Calculated properties

Sc₂C (Fd3̄m) by PET-OMAD-S (machine-learned potential) => incompressibility 75 GPa
Ga₄ScLuS₈ (C2/m) by r²SCAN => incompressibility 75 GPa